Formula; System; Functional; Remark; E_B(C 1s) (E_F = 0, calibrated to one experimental line) [eV]
bare (010) surface of NiSi (space group Pnma, b < a and b < c); C atom (bonded to O and Co, and to Si of the surface) of intact adsorbed CoCp(CO)2, adsorbate coverage of 0.89 per nm²; RPBE ΔSCF on r2SCAN+rVV10 geometries; "its lab check passed, but had no case like this; the thin slab distorts; the surface is metastable, as it has a lower form; partly dissociated, with a bond stretched by over 18%; a bond of the surface opens"; 285.39